Simulation summary

Compound; Space group; Functional; Result; lab value
tetragonal lead sulphide; P4/mnc, tetragonal; HSE06; calculated energy band gap 1.16 eV; PbS (Fm-3m): band gap = 0.41 eV (bulk)
orthorhombic Cu₂SnTe₃(011) surface; Imm2, orthorhombic; r2SCAN+rVV10; surface energy σ 0.49 J/m2; -
cubic AgSn₃Te₄; Pm3̄m, cubic; r2SCAN; "calculated density 6.72 g/cm^3; formation energy ΔEcp relative to the most competing phases 40 meV per atom; cohesion energy 2.91 eV per atom; DOS at EF 0.43 per eV per atom"; -
Pd5AlTe; P4/mmm; r2SCAN; "calculated density 9.75 g/cm^3; formation energy ΔEcp relative to the most competing phases 13 meV per atom; cohesion energy 4.27 eV per atom; DOS at EF 0.46 per eV per atom"; -